First-principles data

Compound  Symmetry  Case  Method  Remark  ΔE$_{B}$(Ta 4f) relative to Ta_Hf (q = +1) [eV]
ordered Hf$_{0.5}$Zr$_{0.5}$O$_{2}$  Pc, no. 7  nearest-neighbor N$_{O}$–Ta$_{Hf}$ pair, polar orthorhombic phase, Hf and Zr in alternate (001) planes, charge -2, on the O site with 2 Hf at 2.13 to 2.25 Å and 2 Zr at 2.13 to 2.26 Å, atom: Ta with 1 N at 1.98 Å and 5 O at 2.06 to 2.23 Å, part of the defect  HSE06 ΔSCF on r2SCAN geometries  such values missed their lab check, which had only other elements; the frozen core may make Ta's shifts 10 to 20% too large  -3.37